DFT results

LAK on r2SCAN geometries gives the O atom (of those within 4 Å) whose 1s level changes most at an O vacancy holding two H (charge 0) in a-In–Ga–Zn–O with cation ratio In:Ga:Zn = 1:3:6 (remark: such values missed their lab check; a learned potential made the glass; some sites include a lasting rearrangement of the glass) a site-averaged magnitude of C_Q for ¹⁷O (8 sites) of 3.80 MHz, an unsigned ¹⁷O QCC (C_Q), min. over 8 sites of 2.44 MHz, a largest absolute ¹⁷O quadrupole coupling constant C_Q among 8 sites of 5.54 MHz and a ¹⁷O C_Q magnitude std. dev. (1σ, 8 sites) of 1.11 MHz.